First-principles data

DD-PBE0 gives substitutional F at the O site in amorphous InGaZnO4 (in place of an O atom that had two Ga neighbors at 1.83 and 1.85 Å and one Zn neighbor at 1.96 Å) (remark: a learned potential made the glass; not checked against measurements; one site in one model; includes a lasting rearrangement of the glass) a Fermi level, counted upwards from the conduction band minimum, at which the ion takes two electrons and parts into a neutral O vacancy and a distant ion (charge +1) of -0.09 eV.
DD-PBE0 gives the F_O defect in a-In-Ga-Zn-O with a cation ratio of In:Ga:Zn = 1:1:2 (in place of an O atom that had two Ga neighbors at 1.86 and 1.88 Å and one Zn neighbor at 1.99 Å) (remark: a learned potential made the glass; not checked against measurements; one site in one model) a Fermi level, counted upwards from the conduction band minimum, at which the ion takes two electrons and parts into a neutral O vacancy and a distant ion (charge +1) of 0.20 eV.
HISS gives Cl on O's site in amorphous Ga-Zn oxide (Ga:Zn = 1:2) (at an O site originally bonded to Ga at 1.86 Å, Ga at 1.88 Å, Zn at 1.96 Å) (remark: a learned potential made the glass; not checked against measurements; one site in one model; includes a lasting rearrangement of the glass) a Fermi level, counted upwards from the conduction band minimum, at which the ion takes two electrons and parts into a neutral O vacancy and a distant ion (charge +1) of -0.33 eV.
HSE06 (relaxed in HSE06) predicts that the Cl_O defect in a-In-Ga-Zn-O with a cation ratio of In:Ga:Zn = 3:1:1 (where the host O had one 1.87 Å bond to Ga and three bonds to In of 2.18, 2.25 and 2.30 Å) (remark: a learned potential made the glass; not checked against measurements; one site in one model) has a Fermi level, counted upwards from the conduction band minimum, at which the ion takes two electrons and parts into a neutral O vacancy and a distant ion (charge +1) of 0.38 eV.
HISS predicts that the F_O defect in a-In-Ga-Zn-O with a cation ratio of In:Ga:Zn = 1:3:6 (where the host O had one 1.87 Å bond to Ga and three bonds to Zn of 1.97, 2.05 and 2.05 Å) (remark: a learned potential made the glass; not checked against measurements; one site in one model; includes a lasting rearrangement of the glass) has a Fermi level, counted upwards from the conduction band minimum, at which the ion takes two electrons and parts into a neutral O vacancy and a distant ion (charge +1) of 0.22 eV.
HSE06 (relaxed in HSE06) predicts that the F_O defect in a-In-Ga-Zn-O with a cation ratio of In:Ga:Zn = 2:1:1 (in place of an O atom that had two Ga neighbors at 1.83 and 1.88 Å and one In neighbor at 2.12 Å) (remark: a learned potential made the glass; not checked against measurements; one site in one model) has a Fermi level, counted upwards from the conduction band minimum, at which the ion takes two electrons and parts into a neutral O vacancy and a distant ion (charge +1) of 0.59 eV.
r2SCAN meta-GGA gives the F dopant at the O site of amorphous Ga-Zn-O with cation ratio Ga:Zn = 1:1 (parent site O, CN = 3: Ga (1.80 Å), Zn (1.85 Å), Zn (1.96 Å)) (remark: a learned potential made the glass; not checked against measurements; one site in one model; includes a lasting rearrangement of the glass) a Fermi level, counted upwards from the conduction band minimum, at which the ion takes two electrons and parts into a neutral O vacancy and a distant ion (charge +1) of -0.04 eV.